| crystal | symmetry | system | functional | result |
|---|---|---|---|---|
| stibivanite-2O (VSb2O5) | - | at a temperature of 600 K | r2SCAN+U | lattice thermal conductivity along the a axis within a single 100 nm grain 2.3 W/(m·K); b-axis lattice thermal conductivity of a single 100 nm grain 1.1 W/(m·K); intragranular κ_lat along the c axis (grain size 100 nm) 0.63 W/(m·K) |
| MgZn3O4 (magnesium zinc oxide) | Cm | at a temperature of 600 K | r2SCAN | wavenumber below which vibrational modes carry 50% of the heat current 74 1/cm; wavenumber below which vibrational modes carry 90% of the heat current 166 1/cm |